First-principles data

When LaSc2Au3 [P4/mmm] is calculated with DFT-r2SCAN, the mean La Bader volume is 22.7 Å^3, the mean Sc Bader volume is 10.9 Å^3 and the mean Au Bader volume is 28.1 Å^3.